Compound; System; Functional; Remark; Result
additional C atom in a-W₃₆Si₁₄N₅₀; average over simulation cells, zero-point energy not included; RPBE on rescaled r2SCAN geometries; "not checked against measurements; a cell of the glass isn't fully settled; the settled glass's own saddles weren't calculated, which makes the barrier unsure; the glass itself settled at a saddle, which makes this unsure; leaves out a cell with no converged saddle; for H in metallic glasses such barriers are mostly above the measured ones; a learned potential made the glass"; activation energy of permeation (per atom, from diamond) 3.13 eV
additional F atom in a-Ir₄₅Ta₅₅; one model cell, bottleneck saddle of the easiest infinite path, saddle neighbours Ta 2.03/2.12/2.15/2.40 Å, ZPE not included; RPBE on rescaled r2SCAN geometries; "not checked against measurements; for H in metallic glasses such barriers are mostly above the measured ones; a learned potential made the glass"; activation energy of permeation (per atom, from F2 gas) 0.10 eV
additional S atom in a-WN; single cell, highest saddle of the easiest percolating path, neighbours N 1.62, W 2.19, W 2.19, W 2.73 Å, no ZPE; RPBE on rescaled r2SCAN geometries; "not checked against measurements; for H in metallic glasses such barriers are mostly above the measured ones; a learned potential made the glass"; "activation energy of permeation (per atom, from triplet S2 gas) 4.53 eV; activation energy of diffusion 5.21 eV"
additional Br atom in a-Ta₃₆Si₁₄N₅₀; average over simulation cells, zero-point energy not included; r²SCAN; "not checked against measurements; one hop may have a higher saddle; an unconverged hop may be higher; leaves out a cell with no converged saddle; for H in metallic glasses such barriers are mostly above the measured ones; a learned potential made the glass"; activation energy of permeation (per atom, from Br2 gas) 4.24 eV